DFT results

When Zr₃FeAl₃Si₂ (P31m) is calculated with vdW-DF3-opt2, the density of states within about 0.4 eV of the Fermi energy is 0.651 states/eV per atom.
We ran PBEsol+SOC on substitutional Ni on the Fe site (Ni_Fe) in Fe₂AlB₂ MAB phase (1 in 10) and found that its density of states within about 0.4 eV of the Fermi energy is 0.483 states/eV per atom, its net spin magnetisation per cell is 9.793 μ_B, its maximum spin magnetic moment on a single atom is 1.255 μ_B and its largest magnitude of the atomic orbital moment μL is 0.007 μ_B.
When Ag substituting for Ir in Zr3IrRhAuZn3 (P3) (1 in 6) is calculated with DFT (PBEsol), the density of states within about 0.4 eV of the Fermi energy is 0.610 states/eV per atom.
When neutral S on the Hg site (S_Hg) (site 1 of 2) in Hg₂Zn₄S₅Se (P3m1) (36-atom cell, from the pure elements) is calculated with DFT (PBEsol), the defect formation energy is 1.82 eV.
We ran DFT (LDA) on the (010) facet of In₃SbS₆ (P2₁/m) (5.8 Å film) and found that its E_vac − E_VBM is 5.69 eV.
We ran hybrid DFT (HSE06) on the (10-10) facet of Mn₂Rh₃Sb (P-3m1) (7.5 Å film) and found that its net spin moment is 1.56 μ_B/atom.
When TiHfCN (P4mm) is calculated with r2SCAN+SOC, the density of states within about 0.4 eV of the Fermi energy is 0.278 states/eV per atom.
When substitutional Zn on the vanadium site (Zn_V) in MgVO₃ (Cmcm) (12.5% Zn) is calculated with DFT (r2SCAN), the cell length a is 5.238 Å, the b lattice parameter is 10.11 Å, the cell length c is 5.207 Å, the d_avg (doped site to nearest atom) is 1.768 Å and the relative change in volume per atom is -0.600 %.
When substitutional Ge on the Al site (Ge_Al) in TiCu₂Al (Fm-3m) (1 in 8) is calculated with DFT (r2SCAN), the density of states within about 0.4 eV of the Fermi energy is 0.438 states/eV per atom.
When substitutional Ni on the Zn site (Ni_Zn) (next to 4 Au and 4 Zn) in ZrAuZn₂ (F-43m) (1 in 16) is calculated with DFT (r2SCAN), the substitutional energy is -0.10 eV.
We ran hybrid DFT (HSE06) on the (001) facet of CrIr₂ (Cmcm) (6.4 Å film) and found that its density of states within about 0.2 eV of the Fermi energy is 0.552 states/eV per atom.
When Ga substituting for Si (site 1 of 2) in Zr2Si (P31m) (1 in 9) is calculated with DFT (LDA), the density of states within about 0.4 eV of the Fermi energy is 0.887 states/eV per atom.